Computed values

Task: estimate the PBEsol result for AlSrO3 in Pm-3m, no. 221.
Answer: DOS within ~0.2 eV of EF 0.767 states/eV per atom

Q: What does MS0 give for C3H6O in P21/c (at 6 GPa)?
A: The calculated lowest direct bandgap is 4.204 eV.

Q: What does PBEsol give for Mg2Cd6Se5Te3 in P3m1, no. 156 (remark: doubtful: the gap is so narrow that the bands may be inverted)?
A: The harmonic average of the effective mass of holes over crystal directions is 0.205 m0.

Task: estimate the PBEsol result for ZnAuLi3 in C2/c, no. 15.
Answer: calculated Eg 0.00 eV

Q: What does HSE06+D3(BJ) give for Hf4Se7Te in P3m1, no. 156 (with the lattice vectors of Pt4Se7Te)?
A: The calculated Eg is 0.00 eV.

Task: estimate the r2SCAN result for Fe4Ti3Mg in R-3m, no. 166 (remark: doubtful).
Answer: total magnetic moment per atom 0.55 μB/atom

Q: What does PBEsol give for Cs2Rh2NiS4 in Cmme (-2.4% biaxial strain in the (001) plane)?
A: The calculated lowest direct bandgap is 0.299 eV.

Task: estimate the HSE06 result for WTa2Ge2 in P4/mbm, no. 127.
Answer: volume 16.0 Å3/atom